Simulation summary

tetragonal Al<sub>5</sub>Na<sub>3</sub>Se<sub>8</sub> (P422); r²SCAN; volumetric mass density 3.71 g/cm³; decomposition energy (negative if stable) 112 meV atom⁻¹; cohesive energy 3.61 eV per atom